Simulation summary

Ge3SiC4 (P-6m2, hexagonal) (uniaxial [11-20] strain of -1%) was studied in rev-vdW-DF2, where its mean atomic volume equals 15.1 Å3/atom.